Computed values

Within DFT (r2SCAN), an O atom (bonded to 2 Ga and 1 Zn at 1.81 to 1.88 Å) in low-density a-InGaZnO$_{4}$ (ρ = 4.75 g/cm³) (pristine, quenched model 2) (remark: such values missed their lab check; a learned potential made the glass) is found to have a quadrupole coupling C_Q of ¹⁷O of 6.25 MHz and a field-gradient asymmetry η of 0.28.